Simulation summary

Q: What does PET-OMat-S (machine-learned potential) give for In3PAs2 in Cm?
A: The energy relative to the Pm order with 44% unlike pairs is 1.938 meV/atom.